DFT results

compound, method, remark, Schottky barrier Φ_n [eV], Schottky barrier Φ_p [eV]
Ni2Ge on AlP(001), r²SCAN with HSE06 band edges, this method failed a lab check: a barrier's change between two contacts on one III–V crystal; this method failed a lab check: a barrier's change between two nitrides or other such compounds on Si or Ge, 0.70, 1.56
Pnma Cr3C2(001) on Pmc21 AlInN2(100) [wurtzite (11-20)], r²SCAN+rVV10 with HSE06 band edges, this method failed a lab check: a barrier's change between two metals on one substrate, 0.40, 2.12
Ga2AsP (110) covered by ScGa2, r²SCAN with HSE06 band edges, this method failed its lab check, 0.98, 0.83
P4/mmm TiAl(001) on P4/nmm CaHBr(001), r²SCAN+rVV10 with HSE06 band edges, this method failed a lab check: a barrier's change between two metals on one substrate, 0.60, 4.55
"Si (110) covered by PtSi, with Hf segregated at the interface", r²SCAN with HSE06 band edges, this method failed its lab check, 0.48, 0.64
CaSn3 on Si(001), r²SCAN with HSE06 band edges, this method failed its lab check, 0.24, 0.88
1L SnSe on a Nb (110) electrode, r²SCAN+rVV10 with HSE06 band edges, "the sheet didn't stay whole; this method failed a lab check: a barrier's change between two contacts, against spectra", 0.792, 0.753
Fm-3m Th(111) on P3121 BaZnO2(0001), r²SCAN+rVV10 with HSE06 band edges, this method failed a lab check: a barrier's change between two metals on one substrate, 0.39, 3.59